Computed values

At the r2SCAN+rVV10//rev-vdW-DF2 level, the overall deposition reaction Ti(CH3)Cl3(g) + 2 SiH4(g) → TiSi2(s) + 2 H2(g) + CH4(g) + 3 HCl(g) (remark: this method missed its lab check, putting depositions too far uphill) shows an electronic reaction energy of 1.12 eV, a reaction free energy with each gas at 1 bar (200 °C) of -0.36 eV, a reaction free energy with each gas at 1 bar (300 °C) of -0.66 eV and a reaction free energy with each gas at 1 bar (400 °C) of -0.97 eV.